{"formula": "Hf2ZrN4", "sg": "Pnma", "xc": "r²SCAN", "mass density [g/cm3]": 10.29, "energy relative to competing phases [meV per atom]": 56, "cohesive energy [eV per atom]": 7.17}
{"formula": "ZrSnO4", "sg": "Cmmm", "xc": "HSE06", "remark": "with a line 96% as strong at 470 cm⁻¹", "HSE06 main Raman peak position in the region above 50 cm⁻¹ [cm⁻¹]": 602}
{"formula": "Fe₁₁Co₅", "sg": "Pm3̄m", "xc": "r²SCAN", "rigidity modulus [GPa]": 106, "Young modulus [GPa]": 271}
{"formula": "CaAg₄Al₈", "sg": "I4/mmm", "case": "(112) surface", "xc": "r²SCAN", "surface energy per unit area [J/m2]": 0.9}
{"formula": "hexagonal perovskite RbMgH3", "sg": "P63/mmc", "xc": "r²SCAN with independent particles and HSE06's gap, where absorption reaches 1 per μm", "remark": "by direct transitions alone, 1.26 eV above the indirect gap", "photon energy at α = 1 × 10⁴ cm⁻¹ [eV]": 4.90}
{"formula": "NaNbS6", "sg": "Cc", "xc": "r²SCAN+rVV10", "mass density [g/cm3]": 3.07, "energy relative to competing phases [meV per atom]": -23, "cohesive energy [eV per atom]": 4.08}
{"formula": "ScSbTe₃", "sg": "Pnma", "xc": "AMSET (on r²SCAN's bands)", "electron mobility in the photodiode [cm2/V·s]": 18.9, "hole drift mobility in the photodiode [cm2/V·s]": 26.5}
{"formula": "BaTi₄O₉", "sg": "Pmmn", "xc": "DD-RSH-CAM with spin-orbit coupling", "computed bandgap energy [eV]": 5.6, "measured": "band gap 3.7 eV"}
{"formula": "Mg2Cd2TeSe3", "sg": "P-4m2", "xc": "DD-r²SCANH with spin-orbit coupling", "lowest direct band-to-band transition energy minus band gap in DD-r2SCANH [eV]": 0.00}
{"formula": "CuAl2-type Fe₂B", "xc": "r²SCAN, Reuss's bound at 300 K", "B_R (300 K, r2SCAN) [GPa]": 227.3, "measured": "bulk modulus 164 GPa"}
{"formula": "ordered Mg₀.₂₅Cd₀.₇₅Se", "sg": "I4̄2m", "xc": "HSE06", "computed bandgap energy [eV]": 2.0}
{"formula": "Th2CuC2", "sg": "I4/mmm", "xc": "r²SCAN", "net spin moment [Bohr magnetons per atom]": 0.0}
{"formula": "SrBi₂O₆", "sg": "P3̄1m", "xc": "AMSET without the carriers' screening of phonons (r²SCAN's bands fitted to HSE06's, with spin-orbit coupling)", "AMSET-calculated electron mobility μ_e at 900 K [cm2/V·s]": 7, "maximum n-type power factor at 900 K (AMSET) [μW/(cm K²)]": 2.1, "AMSET thermopower at n = 10¹⁹ cm⁻³ and T = 900 K [uV/K]": -322, "zT_max (n-type, 900 K, assumed κ_lat)": 0.17, "second-best-axis μ_n at 900 K computed with AMSET [cm2/V·s]": 8, "intrinsic electron–polar-phonon scattering rate at 900 K [per ps]": 505.6}
{"formula": "ScZr₂Te₄", "sg": "C2/m", "xc": "Ziman's formula (on r²SCAN's electron-phonon coupling, with PBEsol's spin-orbit correction)", "relative increase in electron-phonon resistivity with temperature at room temperature in r²SCAN (spin-orbit correction included, if any) [% per K]": 0.339}
{"formula": "Ca5Si2N6", "sg": "C2/c", "case": "(11-1) surface", "xc": "r²SCAN", "surface energy per unit area [J/m2]": 1.1}
{"formula": "ErBiO₃", "sg": "R3c", "case": "(011̄2) surface", "xc": "r²SCAN", "surface energy per unit area [J/m2]": 0.8}
{"formula": "C₆O₂N₄F₆", "sg": "P2₁/c", "case": "(100) surface", "xc": "r²SCAN+rVV10", "surface energy per unit area [J/m2]": 0.1}
{"formula": "ordered In₀.₅Ga₀.₅O", "sg": "R3̄m", "xc": "HSE06", "net spin moment [Bohr magnetons per atom]": 0.0}
{"formula": "Li2MoO4", "sg": "R-3", "xc": "r²SCAN, of the electrons alone, at long wavelengths", "birefringence": 0.003, "optical index n": 1.669}
{"formula": "delafossite SmCuO₂", "xc": "r²SCAN+U+rVV10", "formation energy from the elements [eV per atom]": -2.6}
{"formula": "Ti₂As₃Se", "sg": "P4mm", "xc": "r²SCAN, from the Fermi surface", "mean plasma energy ħω_p [eV]": 3.87}
{"formula": "cubic InN", "case": "(331) surface", "xc": "r²SCAN", "surface energy per unit area [J/m2]": 1.8}
{"formula": "Zn3BeS4", "sg": "I-42m", "xc": "HSE06", "lattice thermal conductivity κ_a at room temperature (Boltzmann transport, HSE06 hybrid functional) [W m-1 K-1]": 18.35, "κ_L along b at room temperature (BTE, HSE06) [W m-1 K-1]": 18.35, "c-axis lattice thermal conductivity at room temperature from the Boltzmann transport equation with HSE06 [W m-1 K-1]": 19.73, "mean free path above which phonons carry half of the heat at room temperature (Boltzmann transport, HSE06) [nm]": 239.3, "isotropic average of κ_l at room temperature in the absence of isotopic disorder (HSE06 Boltzmann transport calculation) [W m-1 K-1]": 20.02, "four-phonon scattering rate normalized to the total rate for heat-carrying phonons at room temperature (BTE at the HSE06 level) [%]": 9.2}
{"formula": "ZrFe₆Ge₄", "sg": "R3̄m", "case": "(0001) surface", "xc": "r²SCAN", "surface energy per unit area [J/m2]": 1.6}
{"formula": "Lu₂PdSi₃", "sg": "Pmm2", "xc": "r²SCAN", "mass density [g/cm3]": 8.15, "energy relative to competing phases [meV per atom]": 51, "cohesive energy [eV per atom]": 5.27, "electronic density of states at the Fermi level N(E_F) [per eV per atom]": 0.35}
{"formula": "Zr₆NiGa₂", "sg": "P6̄2m", "case": "(213̄1) surface", "xc": "r²SCAN", "surface energy per unit area [J/m2]": 1.9}
{"formula": "Zn₃Te₂Se", "sg": "Cc", "case": "temperature: 300", "xc": "PBEsol", "lattice thermal conductivity κ_l parallel to c at room temperature from Boltzmann transport calculations with the PBEsol functional [W m-1 K-1]": 10.23}
{"formula": "In3Te2Se2", "sg": "C2/m", "xc": "r²SCAN+rVV10, for the best-conducting or the mean polarisation", "remark": "above a zero of ε1 at 0.98 eV that is too damped to count", "lowest plasmon energy ħω_p (highest-conductivity or averaged polarization) [eV]": 14.99}
{"formula": "alpha-NiMoO₄", "sg": "C2/m", "xc": "r²SCAN", "net spin moment [Bohr magnetons per atom]": 0.0}
{"formula": "YPt2In", "sg": "P63/mmc", "xc": "r²SCAN, from the Fermi surface", "mean plasma energy ħω_p [eV]": 4.81}
{"formula": "Zn₄Ta₂O₉", "sg": "P3̄c1", "xc": "HSE06", "computed minimum direct energy gap [eV]": 4.90, "computed electronic band gap E_g with SOC included [eV]": 4.80, "mass density [g/cm3]": 7.73, "energy relative to competing phases [meV per atom]": 49}
{"formula": "Ca₂In₂S₅", "sg": "P3̄m1", "xc": "Boltzmann equation in the hybrid HSE06+D3", "κ_L,max/κ_L,min at room temperature (HSE06, BTE)": 5.10, "coherence fraction κ_C/κ_L at room temperature (HSE06, BTE) [%]": 1.90, "average phonon linewidth-to-frequency ratio at room temperature from the Boltzmann transport equation with HSE06 [%]": 1.17, "lowest principal lattice thermal conductivity (LTC) at room temperature from an HSE06 phonon BTE calculation [W m-1 K-1]": 2.18, "directionally averaged HSE06 κ_L at room temperature [W m-1 K-1]": 8.12}